Simulation summary

HISS predicts that N_O in low-density a-InGaZnO₄ (5.53 g/cm³) (O site with Ga–O = 1.90 Å, Zn–O = 2.02, 2.12 Å and In–O = 2.11 Å before defect formation) (remark: a learned potential made the glass; not checked against measurements, and a related check on crystals missed; one site in one model) has an E_CBM - E(+/-) of 1.27 eV and an E(+/-) - E_VBM of 2.31 eV.